First-principles data

Calculations on Ta2NbW5 [Fmmm] with SOGGA yield a density of states within about 0.4 eV of the Fermi energy of 0.516 states/eV per atom.
Calculations on CaZn [Cmcm] with r2SCAN meta-GGA yield a density of states within about 0.4 eV of the Fermi energy of 0.723 states/eV per atom.
With AM05, we obtain for MoRh [Pmma] a density of states within about 0.4 eV of the Fermi energy of 0.704 states/eV per atom.
Calculations on Pb3Si13 [R3m] (at 4 GPa) with v2-sregTM yield a density of states within about 0.4 eV of the Fermi energy of 0.151 states/eV per atom.
With r2SCAN meta-GGA, we obtain for Mn5FeC2 [Pmn21] (pressure: 2 GPa) a density of states within about 0.4 eV of the Fermi energy of 1.109 states/eV per atom.
With TASK, we obtain for Rb2PdPtO4 [C2] (C2 atomic arrangement) a density of states within about 0.4 eV of the Fermi energy of 0.612 states/eV per atom.
With r2SCAN+D3(BJ)-ATM, we obtain for W3VS6Se2 [P3m1] (pressure: 2 GPa) a density of states within about 0.4 eV of the Fermi energy of 0.089 states/eV per atom, a near-EF spin polarization of -50.64 % and a maximum local spin moment of 0.864 Bohr magnetons.
With OFR2, we obtain for Pu (plutonium) [P63/m] (remark: doubtful) a density of states within about 0.4 eV of the Fermi energy of 2.293 states/eV per atom, a near-EF spin polarization of 35.07 % and a maximum local spin moment of 3.460 Bohr magnetons.
With HSE06 hybrid DFT, we obtain for PdGe2 [Cmce] (+1.5% uniaxial strain along [001]) a density of states within about 0.4 eV of the Fermi energy of 0.301 states/eV per atom, a total energy per atom referenced to zero strain of 1.691 meV per atom and a longitudinal stress in uniaxial tension (+) or compression (−) of 1.990 GPa.
Calculations on Sc3Co2Ga [P4/mmm] (ferromagnetic configuration) with HSE06 hybrid DFT yield a density of states within about 0.4 eV of the Fermi energy of 0.284 states/eV per atom, a near-EF spin polarization of 24.13 % and a maximum local spin moment of 1.528 Bohr magnetons.
With DFT (PBEsol), we obtain for Mn4Co8SnPb3 [Pm-3m] (+1.6% uniaxial strain along [001]) a density of states within about 0.4 eV of the Fermi energy of 0.521 states/eV per atom, a near-EF spin polarization of 31.20 %, a maximum local spin moment of 3.312 Bohr magnetons, a total energy per atom referenced to zero strain of 1.338 meV per atom and a longitudinal stress in uniaxial tension (+) or compression (−) of 2.004 GPa.
Calculations on ordered VMo0.5W0.5S4 [Pmm2] (in the Ta2MoWS8 lattice) with DFT-LDA yield a density of states within about 0.4 eV of the Fermi energy of 0.546 states/eV per atom.